Calculated properties

tetragonal (P42/nmc) Hf0.5Zr0.5O2 with Cd on 3.12% of the cation sites and compensating vacancies on 1.56% of the O sites, stress-free, one quasi-random Zr16Hf15CdO63 cell by r²SCAN+rVV10 -> mean Bader charge of Cd 1.35 e, mean Bader charge of Hf 2.73 e, mean Bader charge of Zr 2.70 e, mean Bader charge of O -1.36 e